Simulation summary

DFT (r2SCAN) run on Ge on (001) Si with Se substitution for either Ge or Si at the interface, at a coverage of 1.69 × 10¹⁴ atoms cm⁻² finished: solute segregation energy ΔE_seg referenced to a bulk-like site in Si = 0.02 eV, solute segregation energy ΔE_seg referenced to a bulk-like site in Ge = -0.14 eV, partition energy ΔE_part (in Ge relative to in Si) = 0.16 eV
DFT (r2SCAN) run on Mg substituting for Ge or Si at the Si0.5Ge0.5/Si(111) heterointerface, at a coverage of 0.65 × 10¹⁴ atoms cm⁻² (remark: the alloy is an ordered stand-in) finished: solute segregation energy ΔE_seg referenced to a bulk-like site in Si = -0.49 eV, energy of segregation to the interface from within Si0.5Ge0.5 = 0.07 eV
DFT (r2SCAN) run on Fe interstitial at the abrupt Si(110)/SiO2 interface, at a coverage of 1.59 × 10¹⁴ atoms cm⁻² (remark: a nearly equal site gives another shift; an idealized interface; this method failed its lab check) finished: solute segregation energy ΔE_seg referenced to a bulk-like site in Si = 0.11 eV, upward shift of the SiO2 band edges relative to silicon caused by the dopant = 0.06 eV
DFT (r2SCAN) run on P substituting for Si at the Si(001)/SiO2 interface (graded model), at a coverage of 0.84 × 10¹⁴ atoms cm⁻² (remark: an idealized interface; this method failed its lab check) finished: solute segregation energy ΔE_seg referenced to a bulk-like site in Si = -0.22 eV